[HISS] α-quartz silicon(IV) oxide, magnesium substituting for silicon, net spin 1 μB at charge -1 and 0 μB at charge -2 (remark: the carrier changes its orbital on the way; from an extrapolated curve; such barriers missed their lab check, and real ones can be far lower): classical capture barrier from the configuration-coordinate curves (hole capture at charge -2) = 1.16 eV
[DFT-HSE06] β-trisilicon tetranitride in P63/m, germanium substituting for nitrogen, on the N site with 3 Si neighbours at a mean 1.74 Å, net spin 1 μB at charge -2 and 0 μB at charge -3 (remark: it has rearranged away from the named sites; one charge is never the lowest (negative U); such barriers missed their lab check, and real ones can be far lower): classical capture barrier from the configuration-coordinate curves (electron capture at charge -2) = 0.14 eV, Marcus capture barrier (electron capture at charge -2) = 0.13 eV, Marcus capture barrier (hole capture at charge -3) = 1.95 eV
[DFT-r2SCAN] monoclinic HfO2 in P21/c, Na on Hf's site, net spin 1 μB at charge -2 and 0 μB at charge -3 (remark: one charge is never the lowest (negative U); such barriers missed their lab check, and real ones can be far lower): classical capture barrier from the configuration-coordinate curves (electron capture at charge -2) = 0.85 eV
[HISS] gallium mononitride, tantalum substituting for gallium, net spin 0 μB at charge +2 and 1 μB at charge +1 (remark: from an extrapolated curve; such barriers missed their lab check, and real ones can be far lower): classical capture barrier from the configuration-coordinate curves (electron capture at charge +2) = 0.00 eV
[DFT-HSE06] β-gallium sesquioxide in C2/m, nitrogen substituting for oxygen, on the O site with 3 Ga neighbours at a mean 1.91 Å, net spin 0 μB at charge +3 and 1 μB at charge +2, in a metastable form at charge +3 (remark: one charge is never the lowest (negative U); a lower electronic state was found; such barriers missed their lab check, and real ones can be far lower): classical capture barrier from the configuration-coordinate curves (electron capture at charge +3) = 0.73 eV, Marcus capture barrier (electron capture at charge +3) = 0.75 eV
[DD-r2SCAN] monoclinic zirconium(IV) oxide, chromium substituting for zirconium, net spin 3 μB at charge -1 and 4 μB at charge -2 (remark: one vibration describes it poorly; such barriers missed their lab check, and real ones can be far lower): classical capture barrier from the configuration-coordinate curves (electron capture at charge -1) = 0.00 eV, Marcus capture barrier (electron capture at charge -1) = 0.04 eV
[HISS] InGaZnO4 in P2/m, Zn on Ga's site, with its cations ordered, net spin 2 μB at charge +1 and 1 μB at charge 0, in a metastable form at charge +1 (remark: from an extrapolated curve; such barriers missed their lab check, and real ones can be far lower): classical capture barrier from the configuration-coordinate curves (electron capture at charge +1) = 0.90 eV, Marcus capture barrier (electron capture at charge +1) = 1.18 eV, classical capture barrier from the configuration-coordinate curves (hole capture at charge 0) = 0.09 eV, Marcus capture barrier (hole capture at charge 0) = 0.10 eV
[DFT-r2SCAN] elemental silicon, interstitial gold, net spin 0 μB at charge +1 and 1 μB at charge 0 (remark: one charge is never the lowest (negative U); one vibration describes it poorly; from an extrapolated curve; such barriers missed their lab check, and real ones can be far lower): classical capture barrier from the configuration-coordinate curves (electron capture at charge +1) = 0.00 eV, Marcus capture barrier (electron capture at charge +1) = 0.00 eV
[HISS] 4H-carborundum, boron substituting for carbon, on the quasi-cubic site of C, net spin 2 μB at charge +1 and 1 μB at charge 0 (remark: the carrier changes its orbital on the way; such barriers missed their lab check, and real ones can be far lower): classical capture barrier from the configuration-coordinate curves (hole capture at charge 0) = 0.02 eV, Marcus capture barrier (hole capture at charge 0) = 0.02 eV
[DFT-r2SCAN] alpha-aluminum(III) oxide in R-3c, palladium substituting for aluminum, net spin 0 μB at charge +1 and 1 μB at charge 0 (remark: such barriers missed their lab check, and real ones can be far lower): classical capture barrier from the configuration-coordinate curves (hole capture at charge 0) = 0.36 eV, Marcus capture barrier (hole capture at charge 0) = 0.25 eV
[HISS] hafnium zirconate in Pc, gallium substituting for hafnium, net spin 0 μB at charge -1 and 1 μB at charge -2 (remark: one charge is never the lowest (negative U); from an extrapolated curve; such barriers missed their lab check, and real ones can be far lower): classical capture barrier from the configuration-coordinate curves (electron capture at charge -1) = 0.27 eV, Marcus capture barrier (electron capture at charge -1) = 0.24 eV
[DFT-r2SCAN] CuAu-I ordered InGaAs2, niobium substituting for gallium, net spin 1 μB at charge +1 and 2 μB at charge 0 (remark: such barriers missed their lab check, and real ones can be far lower): classical capture barrier from the configuration-coordinate curves (electron capture at charge +1) = 0.02 eV, Marcus capture barrier (electron capture at charge +1) = 0.02 eV, classical capture barrier from the configuration-coordinate curves (hole capture at charge 0) = 0.09 eV, Marcus capture barrier (hole capture at charge 0) = 0.09 eV